First-principles data

Formula; Symmetry; Case; Method; Remark; Result
orthorhombic Ta3N5; Cmcm; Re atom occupying a Ta lattice site (ReTa), occupying 8f with 6 N neighbours at an average 2.09 Å; r²SCAN; this charge state isn't settled; "Q_Bader(Re), q = -1 1.99 e; Q_Bader(Re), q = -2 1.78 e"
hexagonal GaN; -; Mn-In pair (MnGa–InGa), charge +1, spin 3/2, about C1 symmetry, nucleus: Ga with 4 N at 1.93 to 1.99 Å, 3.21 Å from the atom with the most spin; DD-PBE0 on HSE06 geometries; -; "⁶⁹Ga nuclear quadrupole coupling eQV_zz/h 13.0 MHz; spin density integrated over the atom's Voronoi cell 0.012 electrons"
hydroxylated (010) face of beta-Ga2O3 bearing 5.8 terminal and 5.8 bridging OH groups per square nanometer; -; "C atom (in C4H10Ga; bonded to 3 H and C; C-C 1.53 Å) of the adsorbed product of the step O-H* + GaEt3 → O-GaEt2* + C2H6, surface coverage 0.73 nm⁻²"; PBEsol ΔSCF on r2SCAN+rVV10 geometries; "not checked against measurements; the product may have lower forms"; ΔBE(C 1s) vs. C bonded to 3 H and C in GaEt3(g) -0.52 eV
Ge(100)-(2×1) with every dimer capped by one SH and one H, the SH groups aligned on one side of the row; -; "Cl atom (in ClMoO2; bonded to Mo) of the adsorbed product of the step S-H* + MoO2Cl2 → S-MoO2Cl* + HCl, surface coverage 0.78 nm⁻²"; PBEsol ΔSCF on r2SCAN+rVV10 geometries; "not checked against measurements; the product may have lower forms; less sure, as electrons probably drifted into a level that the hole pulls down"; Cl 2p3/2 binding energy minus that of Cl bonded to Mo in gaseous MoO2Cl2 -2.42 eV